Calculated properties

| crystal | space group | theory | valence-band-edge Rashba constant calculated with r²SCAN [eV Å] | valley splitting at the valence band maximum (r2SCAN) [meV] |
|---|---|---|---|---|
| In2Te3 | Imm2 | r²SCAN with spin-orbit coupling | 0.42 | 0.000 |
| Pb2InSe2I | P3m1, trigonal | r²SCAN with spin-orbit coupling | 1.78 | 0.000 |
| Rb4HfBi2S | Pm, monoclinic | r²SCAN with spin-orbit coupling | 1.10 | 0.000 |
| Pb2InSe2Cl | P3m1, trigonal | r²SCAN with spin-orbit coupling | 1.38 | 0.000 |